r2SCAN run on Zr2AuZn16 in R3m finished: mean atomic volume = 14.8 Å³/atom
r2SCAN run on Zr4Y3N8 in C2/m, no. 12 finished: mean atomic volume = 13.8 Å³/atom
r2SCAN run on Al5Ti3 in Pmmm, no. 47 finished: mean atomic volume = 15.8 Å³/atom
PBEsol run on Nb2C in P-3m1 finished: mean atomic volume = 13.8 Å³/atom